{"compound": "KC(100) surface", "space_group": "Immm", "system": "4.7 Å thick layer", "method": "GGA-PBEsol", "average distance from each atom to its closest neighbor [angstrom]": 2.074, "extent of the slab's atomic coordinates along the surface normal [angstrom]": 2.273, "min. internuclear distance [angstrom]": 1.265}
{"compound": "HfSeTe", "space_group": "P3m1", "system": "sheet, 2 layers", "method": "PBE+D3(BJ)", "average distance from each atom to its closest neighbor [angstrom]": 2.737, "thickness t measured between outermost atomic centres [angstrom]": 9.840, "mean interlayer d-spacing [angstrom]": 6.595}
{"compound": "PdPtSbBi", "space_group": "P3m1", "system": "(11-20) surface, 6.3 Å film", "method": "GGA-PBEsol", "average distance from each atom to its closest neighbor [angstrom]": 2.676, "extent of the slab's atomic coordinates along the surface normal [angstrom]": 4.413, "min. internuclear distance [angstrom]": 2.604}
{"compound": "Ni(001) surface", "space_group": "Fm-3m", "system": "8.8 Å thick layer", "method": "GGA-PBE", "average distance from each atom to its closest neighbor [angstrom]": 2.451, "extent of the slab's atomic coordinates along the surface normal [angstrom]": 6.935, "min. internuclear distance [angstrom]": 2.441}
{"compound": "HgMg3S2Te2", "space_group": "P3m1", "system": "(11-20) surface, 6.5 Å film", "method": "GGA-PBEsol", "average distance from each atom to its closest neighbor [angstrom]": 2.506, "extent of the slab's atomic coordinates along the surface normal [angstrom]": 5.136, "min. internuclear distance [angstrom]": 2.364}
{"compound": "Hg₅Se₄Te(100) surface", "space_group": "I-4m2", "system": "8.8 Å thick layer", "method": "GGA-PBEsol", "average distance from each atom to its closest neighbor [angstrom]": 2.619, "extent of the slab's atomic coordinates along the surface normal [angstrom]": 7.291, "min. internuclear distance [angstrom]": 2.585}
{"compound": "Na₂HgO₂(110) surface", "space_group": "I4/mmm", "system": "7.4 Å thick layer", "method": "GGA-PBE", "average distance from each atom to its closest neighbor [angstrom]": 2.144, "extent of the slab's atomic coordinates along the surface normal [angstrom]": 5.101, "min. internuclear distance [angstrom]": 2.008}
{"compound": "GeSiN₂O(010) surface", "space_group": "Cm", "system": "4.5 Å thick layer", "method": "GGA-PBE", "average distance from each atom to its closest neighbor [angstrom]": 1.703, "extent of the slab's atomic coordinates along the surface normal [angstrom]": 4.286, "min. internuclear distance [angstrom]": 1.641}
{"compound": "LaAgCu(11-20) surface", "space_group": "P-6m2", "system": "4.6 Å thick layer", "method": "GGA-PBE", "average distance from each atom to its closest neighbor [angstrom]": 2.830, "extent of the slab's atomic coordinates along the surface normal [angstrom]": 2.976, "min. internuclear distance [angstrom]": 2.750}
{"compound": "PtGe₂(010) surface", "space_group": "Pnnm", "system": "15.5 Å thick layer", "method": "GGA-PBEsol", "average distance from each atom to its closest neighbor [angstrom]": 2.482, "extent of the slab's atomic coordinates along the surface normal [angstrom]": 13.81, "min. internuclear distance [angstrom]": 2.446}
{"compound": "MgSiO₃(100) surface", "space_group": "C2/m", "system": "10.3 Å thick layer", "method": "GGA-PBEsol", "average distance from each atom to its closest neighbor [angstrom]": 1.773, "extent of the slab's atomic coordinates along the surface normal [angstrom]": 9.223, "min. internuclear distance [angstrom]": 1.623}
{"compound": "Ru₂GeSi(110) surface", "space_group": "P4/mmm", "system": "8.3 Å thick layer", "method": "GGA-PBEsol", "average distance from each atom to its closest neighbor [angstrom]": 2.498, "extent of the slab's atomic coordinates along the surface normal [angstrom]": 6.698, "min. internuclear distance [angstrom]": 2.459}
{"compound": "TiS₂", "space_group": "P-3m1", "system": "nanosheet, thickness of 4 layers", "method": "PBE+D3(BJ)", "average distance from each atom to its closest neighbor [angstrom]": 2.410, "thickness t measured between outermost atomic centres [angstrom]": 19.57, "mean interlayer d-spacing [angstrom]": 5.567}
{"compound": "MoSiC2", "space_group": "P63mc", "system": "(11-20) surface, 4.7 Å film", "method": "GGA-PBE", "average distance from each atom to its closest neighbor [angstrom]": 1.883, "extent of the slab's atomic coordinates along the surface normal [angstrom]": 3.239, "min. internuclear distance [angstrom]": 1.835}
{"compound": "MgZnO₂(010) surface", "space_group": "C2/m", "system": "4.5 Å thick layer", "method": "GGA-PBEsol", "average distance from each atom to its closest neighbor [angstrom]": 2.022, "extent of the slab's atomic coordinates along the surface normal [angstrom]": 2.939, "min. internuclear distance [angstrom]": 1.982}
{"compound": "GaAlNP", "space_group": "R3m", "system": "(11-20) surface, 7.1 Å film", "method": "GGA-PBE", "average distance from each atom to its closest neighbor [angstrom]": 1.990, "extent of the slab's atomic coordinates along the surface normal [angstrom]": 6.348, "min. internuclear distance [angstrom]": 1.819}
{"compound": "VCoCr₂Cl₁₂", "system": "nanosheet", "method": "GGA-PBEsol", "average distance from each atom to its closest neighbor [angstrom]": 2.281, "thickness t measured between outermost atomic centres [angstrom]": 2.737, "length of lattice vector a [angstrom]": 5.904, "cell parameter along the b axis [angstrom]": 10.19, "average distance from Co to its 6 nearest neighbors [angstrom]": 2.229, "average distance from V to its 6 nearest neighbors [angstrom]": 2.348}
{"compound": "ilmenite ZnSnO₃(0001) surface", "system": "18.7 Å thick layer", "method": "GGA-PBEsol", "average distance from each atom to its closest neighbor [angstrom]": 2.002, "extent of the slab's atomic coordinates along the surface normal [angstrom]": 16.59, "min. internuclear distance [angstrom]": 1.884}
{"compound": "AgAl(11-20) surface", "space_group": "R-3m", "system": "7.4 Å thick layer", "method": "GGA-PBE", "average distance from each atom to its closest neighbor [angstrom]": 2.758, "extent of the slab's atomic coordinates along the surface normal [angstrom]": 5.960, "min. internuclear distance [angstrom]": 2.705}
{"compound": "BiNbS₂Se₂", "space_group": "Pm", "system": "nanosheet, layer number N = 1", "method": "PBE+D3(BJ)", "average distance from each atom to its closest neighbor [angstrom]": 2.523, "thickness t measured between outermost atomic centres [angstrom]": 3.195, "length of lattice vector a [angstrom]": 3.688, "cell parameter along the b axis [angstrom]": 6.913}
{"compound": "RbAlO₂(100) surface", "space_group": "Pna2₁", "system": "8.5 Å thick layer", "method": "GGA-PBE", "average distance from each atom to its closest neighbor [angstrom]": 2.000, "extent of the slab's atomic coordinates along the surface normal [angstrom]": 7.232, "min. internuclear distance [angstrom]": 1.712}
{"compound": "hcp Rh(11-20) surface", "system": "9.5 Å thick layer", "method": "GGA-PBE", "average distance from each atom to its closest neighbor [angstrom]": 2.638, "extent of the slab's atomic coordinates along the surface normal [angstrom]": 7.944, "min. internuclear distance [angstrom]": 2.621}
{"compound": "ScAlN₂", "system": "(11-20)-cut slab, roughly 9 Å in thickness, a {110} face of the cubic parent, outermost aluminum substituted with boron", "method": "GGA-PBE", "average distance from each atom to its closest neighbor [angstrom]": 1.895, "thickness t measured between outermost atomic centres [angstrom]": 7.706, "minimum distance d_min from a substitution site to any atom in the rest of the slab [angstrom]": 1.556}
{"compound": "SrCu₂Ge₂(100) surface", "space_group": "I4/mmm", "system": "6.3 Å thick layer", "method": "GGA-PBEsol", "average distance from each atom to its closest neighbor [angstrom]": 2.562, "extent of the slab's atomic coordinates along the surface normal [angstrom]": 4.530, "min. internuclear distance [angstrom]": 2.381}